First-principles data

compound & symmetry & case & method & remark & result & measured \\
\hline
SrCu2O3 & Cmmm & (100) surface, 3.9 Å film & DFT (r2SCAN) & - & conduction band minimum below the vacuum level 4.37 eV & - \\
CoNiSi2 & Pmm2 & (110) surface, 6.5 Å film & DFT-PBEsol & - & mean nearest-neighbor separation 2.291 Å; film thickness measured between the outermost atomic centers 4.401 Å; minimum nearest-neighbour distance 2.211 Å & - \\
monoclinic MgCd$_{2}$SeTe$_{2}$(010) & #8 & 9.0 Å thick film & DFT-PBEsol & - & calculated E$_{g}$ 1.78 eV & - \\
orthorhombic NiAl$_{5}$ & #65 & neutral missing Al atom (v$_\text{Al}$) (site 1 of 3), supercell size: 36 atoms, chemical potential limit: Al-rich & DFT-PBE & doubtful & defect formation energy 0.47 eV & - \\
orthorhombic WSnS$_{4}$ & #74 & - & DFT (r2SCAN) & - & density of electronic states g(E) within roughly 0.4 eV on either side of the Fermi level 0.357 states/eV per atom & - \\
C11b tungsten silicide & - & - & DFT-PBE & - & formation energy from the elements -0.34 eV/atom & formation enthalpy = -94.1 kJ/mol (298 K) \\
orthorhombic HfSiO$_{4}$ (hafnium orthosilicate) & #65 & (010) slab, 13.0 Å thick film & DFT (r2SCAN) & - & conduction band minimum below the vacuum level 5.32 eV & - \\
YB4 & P4/mbm & (100) surface, 7.0 Å film & DFT-PBE & doubtful & density of electronic states g(E) within roughly 0.2 eV on either side of the Fermi level 0.175 states/eV per atom & - \\